PtCu$_{2}$Al [P2/m]
functional: r²SCAN
electron-phonon coupling parameter: 0.309
electron mean free path at 300 K: 14.37 nm